Computed values

Crystal & Space group & Theory & Result \\
\hline
fluorite-type titanium hydride & - & r2SCAN meta-GGA & density of electronic states g(E) within roughly 0.2 eV on either side of the Fermi level 0.559 states/eV per atom; mean Fermi speed 1.962 10⁵ m/s; Drude ħω_p (rms average over x, y and z) 2.900 eV; orientationally averaged ρλ figure of merit 11.10 10⁻¹⁶ Ω m² \\
hexagonal Ca-Zn compound CaZn2 & P6/mmm & PBE+D3(BJ) & density of electronic states g(E) within roughly 0.2 eV on either side of the Fermi level 0.673 states/eV per atom; mean Fermi speed 6.094 10⁵ m/s \\